Simulation summary

- sulfur at the Σ13 (320)[001] symmetric tilt boundary of face-centered cubic Cu, 0.69 nm² per solute atom: DFT-r2SCAN (remark: not checked against measurements) FS segregation energy with the solute in its most stable site on either fracture surface, substitutional site in bulk Cu as zero (negative = bound) -2.68 eV